Computed values

At the LAK on r²SCAN geometries level, an In atom (bonded to 5 O; 2.52 Å from the defect) at an O vacancy holding two H (charge 0; as two H on metals; the missing O was bonded to 1 In and 3 Zn; nearest metals Zn at 1.9 Å, In at 2.0 Å, Zn at 2.1 Å, Zn at 2.9 Å and Zn at 3.1 Å) in low-density a-InGaZnO4 (ρ = 4.75 g/cm³) (remark: such values missed their lab check, which had only other elements; a learned potential made the glass) shows a quadrupole coupling C_Q of ¹¹⁵In of -94 MHz.